When WCl5 adsorbed on a full inhibitor layer of butanethiol (bound by BuSH → C4H9* + S* + ½ H2; 2.7 per nm²) on clean W(110) (surface cell area 1.48 nm²) is calculated with r2SCAN+rVV10 (remark: it binds more strongly between the inhibitors; the adsorbed precursor is ionized, so this holds only at about one per cell), the closest approach of the molecule's Cl to any inhibitor H atom is 2.65 angstrom, the vertical distance of the precursor's W above the undisturbed layer's highest heavy atom is 1.1 angstrom and the adsorbate net charge from Bader analysis is -0.73 e.